Computed values

crystal, space group, case, theory, remark, result
AlB2-type hafnium diboride, -, -, r²SCAN+SOC, -, electronic DOS in a window of about ±0.2 eV centered on the Fermi energy 0.099 states/eV per atom
RhSbS3, -, "Sn substituting for Rh in a sheet, 1 in 8", optPBE-vdW, -, calculated E_gap (HOMO-LUMO) 0.000 eV
MnFeCoSi, F-43m, -, RPA@PBEsol, doubtful: it includes the strain energy of another functional's geometry, mixing enthalpy with respect to F-43m Mn2CoSi and F-43m Fe2CoSi -5.515 meV atom⁻¹
Pb7S6Te, "R-3m, rhombohedral", "Se-on-Te substitution, 1 in 4", DFT (LDA), -, energy of substitution -0.39 eV
TiCoAl(100) surface, "I4mm, tetragonal", 8.5 Å film, EAM (force field), -, surface energy γ 1.48 J/m2
NaCl-type gadolinium phosphide, -, -, LDA (VWN), -, electronic DOS in a window of about ±0.2 eV centered on the Fermi energy 0.117 states/eV per atom; spin polarisation in the vicinity of the Fermi level 33.81 %; highest spin magnetic moment among all atomic sites 6.946 Bohr magnetons
Pb4Se3Te, C2/m, "neutral Se-on-Pb antisite (site 5 of 5), 32-atom cell", DFT-HSE06, -, average outward breathing displacement of the defect's nearest neighbours -0.130 angstrom; maximum atomic displacement in the host lattice 0.364 angstrom
YZnAsO(11-20) surface, "R-3m, rhombohedral", 5.9 Å film, r²SCAN+D3(BJ)-ATM, -, surface energy γ 1.08 J/m2
Sr3V2O8, R-3m, "Sn substituting for V, 12.5% Sn", r²SCAN+rVV10, doubtful: the cell's symmetry or starting geometry may have kept it from a lower structure, highest spin magnetic moment among all atomic sites 0.287 Bohr magnetons
half-Heusler TiNiGe, F-43m, -, DFT-PBEsol, -, Hill-averaged shear modulus G_H 91.16 GPa; Young's modulus E in the Hill approximation 230.0 GPa; elastic stiffness coefficient c11 265.9 GPa; elastic stiffness coefficient c12 108.5 GPa; elastic stiffness coefficient c44 100.5 GPa; isotropic Poisson ratio (VRH) 0.262
Nb4RhPt3(110) surface, "P4/mmm, tetragonal", 5.9 Å film, DFT-PBEsol, -, work function φ 4.56 eV
TiW2, I4/mmm, "(100) surface, 11.0 Å film", DFT-HSE06, -, electronic DOS in a window of about ±0.2 eV centered on the Fermi energy 0.641 states/eV per atom
beta1-Cu3Al, -, "vanadium-on-Cu substitution (next to 4 Al and 4 Cu), 1 in 24", DFT-r2SCAN, -, electronic DOS in a window of about ±0.4 eV centered on the Fermi energy 0.284 states/eV per atom; spin polarisation in the vicinity of the Fermi level -8.84 %; total spin magnetic moment of the cell 2.995 Bohr magnetons; highest spin magnetic moment among all atomic sites 2.285 Bohr magnetons
MoNi2Si2(100) surface, "P4/mbm, tetragonal", 13.4 Å film, DFT-r2SCAN, -, work function φ 5.19 eV
LiTiRhPb, "F-43m, cubic", -, DFT-HSE06, -, calculated E_gap 1.48 eV
InAsS3, -, "P-on-As substitution in a sheet, 1 in 4", DFT-PBEsol, -, VBM depth below vacuum 5.67 eV
Sc3Ru2NiSn3(10-10) surface, "P-62m, hexagonal", 19.2 Å film, TASK, -, electronic DOS in a window of about ±0.2 eV centered on the Fermi energy 0.680 states/eV per atom
BaMgAsH, "P4/nmm, tetragonal", "neutral H self-interstitial, 32-atom cell, from the pure elements", DFT (LDA), doubtful: it includes the strain energy of another functional's geometry, formation energy E_f 0.97 eV
Ir4ZnSn7, "Amm2, orthorhombic", middle pair, DFT-r2SCAN, doubtful, E_int of the pair (< 0 for attraction) 0.062 eV
Sn2SiGeO8, "C2, monoclinic", -, DFT-r2SCAN, -, lattice constant a 7.059 angstrom; unit-cell parameter b 7.081 angstrom; unit cell dimension c 7.588 angstrom
MgAg2SiTe4, "I-42m, tetragonal", -, DFT-PBEsol, -, Debye characteristic temperature from elastic data 174.7 K
CsRbAuP, "Ama2, orthorhombic", -, N12-SX, -, calculated E_gap 1.50 eV
Zr2Ti2As4Te3Se, C2, -, DFT-r2SCAN, -, ΔH_f -0.92 eV/atom
ordered Al1.5In0.5O3, "Cm, monoclinic", -, MACE-MPA-0 (machine-learned potential), -, V/N 10.9 A^3/atom
HfZr12Al3, P4/mmm, "neutral Zr vacancy (site 2 of 5), 32-atom cell, from the pure elements", WC, doubtful: it includes the strain energy of another functional's geometry, formation energy E_f 2.22 eV
TlMnVCl6(11-20) surface, "P312, trigonal", 12.6 Å film, DFT-r2SCAN, -, highest spin magnetic moment among all atomic sites 4.556 Bohr magnetons
CsAgSe4(100) surface, "P2_12_12_1, orthorhombic", 8.6 Å film, PBEsol+D3(BJ), -, VBM depth below vacuum 4.14 eV
SnGeTe3, "Ima2, orthorhombic", -, DFT (LDA), -, V/N 30.7 A^3/atom
Nb3B4(010) surface, "Immm, orthorhombic", 8.2 Å film, BEEF-vdW, doubtful: it includes the strain energy of another functional's geometry, surface energy γ 3.84 J/m2
ordered GeS0.5Se0.5, "P3m1, trigonal", "Cl-on-S substitution (site 1 of 3), 1 in 12", DFT-PBEsol, doubtful, energy of substitution 0.42 eV
Cs2Ga2As2O, C2/m, "(110) surface, 11.4 Å film", HISS+SOC, -, VBM depth below vacuum 3.45 eV
Hg2Zn3SeTe4, "R3m, rhombohedral", -, PET-MAD-S 1.6 (machine-learned potential), without LO-TO splitting, ω_max(Γ) 217 cm^-1